Simulation summary

LiCuIn2Se4 (I-42m), neutral V_In, 32-atom simulation cell by r²SCAN -> average nearest-neighbor outward relaxation at the defect site -0.159 Å, displacement d_max of the most displaced host atom 0.186 Å
LaIn2Sn (P4/mmm) by HSEsol -> DOS near E_F (about ±0.4 eV) 0.409 states/eV per atom
Co4Al13 (Pnnm), Si substituting for Al (site 8 of 15), 1 in 78 by HSE06 -> DOS near E_F (about ±0.4 eV) 0.233 states/eV per atom
silver zinc tin sulfide (I-42m), Se_Ag, 1 out of 10 by LDA (remark: doubtful) -> total magnetic moment per cell 0.470 Bohr magnetons, largest atomic spin magnetic moment 0.104 Bohr magnetons
PdNb2Te6 (C2/m) by r²SCAN+rVV10 -> DOS near E_F (about ±0.4 eV) 0.312 states/eV per atom
TmNi2P2 (I4/mmm) by PBEsol+U -> DOS near E_F (about ±0.2 eV) 0.442 states/eV per atom, degree of spin polarisation around E_F -4.96 %, largest atomic spin magnetic moment 1.051 Bohr magnetons
Hf3Si2 (P4/mbm), Pd_Si, 4.17% Pd substitution by r²SCAN -> lattice parameter a 7.022 Å, c-axis length 3.651 Å, average distance from the dopant site to its 9 nearest neighbors 2.775 Å, change in average atomic volume 0.361 %
monoclinic tungsten diphosphide, Sc_W, 16.7% Sc substitution by PBEsol (remark: doubtful: the average over energy may be far from the value at the Fermi level itself, and can even change the other way) -> DOS near E_F (about ±0.4 eV) 0.312 states/eV per atom
Sc6Te3SeS2 (C2/m) by v2-sregTM -> DOS near E_F (about ±0.4 eV) 0.489 states/eV per atom
GaAl3P2As2 (P3m1), (11-20) face, 7.9 Å thick by r²SCAN -> surface formation energy 0.80 J m-2
WSTe (R3m), sheet, 1 layer by HSE06+D3 -> cleavage energy 0.35 J m-2
NiAl5 (P-3m1), (10-10) face, 7.3 Å thick by HSE06 (remark: doubtful: it includes the strain energy of another functional's geometry) -> surface formation energy 1.10 J m-2
CsRbTl2I4 (P2/m), neutral V_Rb, 32-atom cell, μ_i = μ_i(pure element) by HSE06 (remark: doubtful: it includes the strain energy of another functional's geometry) -> energy of formation 4.27 eV
CdZn2Te3 (Cmc21) by r²SCAN+D3(BJ) -> theoretical widest band gap in the vicinity of the Fermi level 1.576 eV, theoretical highest occupied to lowest unoccupied eigenvalue gap 1.576 eV
V4Se3S5 (Cm) by r²SCAN+D3(BJ) (remark: doubtful: it includes the strain energy of another functional's geometry) -> enthalpy of formation -0.99 eV/atom
dihafnium silicide (I4/mcm) by r²SCAN -> DOS near E_F (about ±0.4 eV) 0.391 states/eV per atom
CoNi5Cu4 (P4/mmm) by MACE-MPA-0 (machine-learned potential) -> K_0 166 GPa
Ti2VSi2Ge (Cmmm), (010) face, 12.8 Å thick by r²SCAN+rVV10 -> electron work function 3.89 eV
tin arsenide, (10-10)-oriented slab, t ≈ 10 Å, outermost As atoms replaced with P by PBEsol -> DOS near E_F (about ±0.2 eV) 0.451 states/eV per atom
CrIr (P4/mmm), (110) surface, 5.6 Å film by TASK (remark: doubtful: the run may have ended in a false, metastable or unconverged electronic or spin state) -> degree of spin polarisation around E_F 48.50 %, largest atomic spin magnetic moment 3.734 Bohr magnetons
ZrNi2Ge3 (I4/mmm), As_Ge (5-fold site), 1 out of 12 by r²SCAN -> energy of substitution -0.42 eV
FeCoNi2 (P-3m1) by PBEsol -> second-order elastic constant C12 171.4 GPa, second-order elastic constant C13 122.9 GPa, second-order elastic constant C33 425.8 GPa, second-order elastic constant C44 80.29 GPa, largest atomic spin magnetic moment 2.434 Bohr magnetons, Poisson's ratio (Voigt–Reuss–Hill average) 0.312
Co3Ni4Al7 (P4mm) by PBEsol -> enthalpy of formation -0.65 eV/atom
PtPdSi (Pnma), Au substituting for Pd, 1 in 8 by AM05 (remark: doubtful: it includes the strain energy of another functional's geometry) -> energy of substitution 1.20 eV